V5Se2 in I4/mmm (+4.5% shear strain between [100] and [001]) was studied in r²SCAN, where its density of states within about 0.2 eV of the Fermi level equals 0.805 states/eV per atom.

Ag₂CuIn₂ in C2/m was studied in r²SCAN, where its density of states within about 0.2 eV of the Fermi level equals 0.280 states/eV per atom.

YCrNi₄ in F4̄3m was studied in r²SCAN+rVV10, where its density of states within about 0.2 eV of the Fermi level equals 0.777 states/eV per atom, its spin polarisation near the Fermi level equals -34.73 % and its largest spin moment on one atom equals 3.799 μB.

Within r²SCAN, Ni2AuAl5 in P2 is found to have a density of states within about 0.2 eV of the Fermi level of 0.290 states/eV per atom.

ZrNb₃MoN₅ in Imm2 was studied in TM, where its density of states within about 0.2 eV of the Fermi level equals 0.335 states/eV per atom.

Within PBEsol, Ru₂Ge in P6₃/mmc (in the unit cell of Co₂Ge) is found to have a density of states within about 0.2 eV of the Fermi level of 1.049 states/eV per atom.

Within rev-vdW-DF2, CrB-type NbB is found to have a density of states within about 0.2 eV of the Fermi level of 0.245 states/eV per atom and a mean Fermi velocity of 5.821 10⁵ m/s.

Within r²SCAN+rVV10, SnPtS₃Te in P3m1 (+1.6% strain along the [112̄0] axis, no transverse cell relaxation) is found to have a density of states within about 0.2 eV of the Fermi level of 0.212 states/eV per atom, an energy relative to the unstrained cell of 2.046 meV/atom and a uniaxial stress, positive in tension of 2.056 GPa.

Al₂B₂P₃Sb in P3m1 (in the unit cell of Al₂B₂P₃As) was studied in r²SCAN+SOC, where its density of states within about 0.2 eV of the Fermi level equals 0.219 states/eV per atom.

Ru₃AlCo₃ in R3m (-3.6% strain along the [0001] axis, no transverse cell relaxation) was studied in r²SCAN (remark: not the ground state), where its density of states within about 0.2 eV of the Fermi level equals 0.864 states/eV per atom, its spin polarisation near the Fermi level equals -25.52 % and its largest spin moment on one atom equals 2.047 μB.

Mn₂NiSi in I4/mmm was studied in PBEsol, where its density of states within about 0.2 eV of the Fermi level equals 0.780 states/eV per atom, its spin polarisation near the Fermi level equals 27.74 %, its largest spin moment on one atom equals 2.665 μB, its magnetocrystalline anisotropy (positive for an easy axis) equals -0.018 meV/atom, its magnetocrystalline anisotropy per volume (positive for an easy axis) equals -0.263 MJ/m³ and its orbital moment of the most magnetic element equals 0.007 μB.

ZrNiGa in P6̄2m was studied in WC, where its density of states within about 0.2 eV of the Fermi level equals 0.425 states/eV per atom.

Ca2Ru2Zn in Immm was studied in vdW-DF3-opt2, where its density of states within about 0.2 eV of the Fermi level equals 0.391 states/eV per atom.

Within vdW-DF2, ZrGaCd₂ in I4/mmm is found to have a density of states within about 0.2 eV of the Fermi level of 0.878 states/eV per atom and a mean Fermi velocity of 3.912 10⁵ m/s.

Sn₂CrTe₆ in C2/m was studied in rev-vdW-DF2, where its density of states within about 0.2 eV of the Fermi level equals 0.660 states/eV per atom, its spin polarisation near the Fermi level equals -3.89 % and its largest spin moment on one atom equals 2.726 μB.

Within v2-sregTM, Co₃Pd in P6₃/mmc (NM calculation) is found to have a density of states within about 0.2 eV of the Fermi level of 3.174 states/eV per atom.